Within PBEsol ΔSCF on r²SCAN+rVV10 geometries, a surface Ir atom (bonded to 9 Ir, and to N of the adsorbate; 1.0 Å below the adsorbate-free surface's top heavy atom) beside intact adsorbed NO on O-covered Ir(111) (0.25 ML, fcc sites, 2×2) (coverage 0.98 × 10¹⁴ cm⁻²) is found to have a core-level Ir 4f7/2 binding energy (from the Fermi level, calibrated to one measured line) of 61.58 eV and a core-level Ir 4f7/2 binding-energy shift (relative to the substrate's own line) of 0.77 eV.